Crystal & Space group & Case & Method & Remark & Result & observed \\
\hline
AgH3NBr & P21/m & (010) surface, 11.8 Å film & HISS & - & computed lowest direct band-gap energy E$_{dir}$ 4.280 eV & - \\
Na2TlPO4 & I-42m & - & HSE06 & - & computed bandgap 4.75 eV & - \\
cubic WGa$_4$ & Im$\bar{3}$m, #229 & - & HSE06 & - & computed electronic gap between occupied and empty levels 0.066 eV & - \\
monoclinic CaInO$_2$Cl & C2/m, #12 & Ti$_{\mathrm{In}}$, 1 out of 6 & r2SCAN & - & computed largest gap near E$_F$ 3.421 eV; computed electronic gap between occupied and empty levels 0.000 eV & - \\
CuGaBr4 & I-4 & - & r²SCAN+rVV10 & doubtful: it relaxed to a cell whose proportions differ from the given one's by over 8% & enthalpy of formation -0.96 eV per atom & - \\
HfTaN2 & P-3m1 & Sn substituting for Hf, 1 in 9 & r2SCAN & doubtful & substitution energy 4.04 eV & - \\
TiNiCu$_2$ & - & thin film exposing the (001) face, t$_{film}$ ≈ 10 Å, surface ∥ parent {001}_tet, Ag replacing the outermost Cu & HSE06 & - & N(E) within ~0.2 eV of E$_F$ 0.420 states/eV per atom & - \\
orthorhombic ZrO$_2$ & Pbcn, #60 & - & PBEsol & - & enthalpy of formation -3.47 eV per atom & ZrO2 (phase not stated): formation enthalpy -1090 kJ/mol, or -3.77 eV/atom \\